Simulation summary

## gaseous boron tribromide (BBr3), Br atom (bonded to B; one of 3 alike), single molecule in vacuum
r2SCAN+rVV10 results
r(Br-B): 1.90 Å